crystal, symmetry, functional, heat of formation [eV per atom]
CeRuGe, P4/nmm, DFT-r2SCAN, -0.72
Tl3SbS3, R3m, DFT-PBE, -0.30
Rb3Ag2Au5, Cmmm, DFT-r2SCAN, -0.25
SrNi, P6_3/mmc, DFT-r2SCAN, -0.03
InRe3Se4Br2, P-1, r2SCAN+rVV10, -0.55
RbAgHfTe3, P2_1/m, r2SCAN+rVV10, -0.91
Sr2AgZn2P3, P-3m1, DFT-r2SCAN, -0.83
NaLuO2, R-3m, DFT-r2SCAN, -3.06
CsLaHfO4, P4/nmm, DFT-r2SCAN, -3.31
GaTeBr, Pnnm, DFT-PBE, -0.60
CsYCdSe3, Cmcm, DFT-r2SCAN, -1.61
Ba3V4O12, Cmm2, r2SCANh, -2.85
Ca3Mg3N4, Pm, r2SCAN+rVV10, -0.96
Cs4Au2O, Pmma, r2SCAN+rVV10, -0.62
lithium metagallate (LiGaO2), P3_121, DFT-r2SCAN, -2.11
SrPbLuTaO6, R3, DFT-r2SCAN, -3.04